Simulation summary

rhombohedral Zr<sub>2</sub>CN [#166], O on the N site, 1-in-7 replacement by DFT-PBEsol => substitutional energy -1.85 eV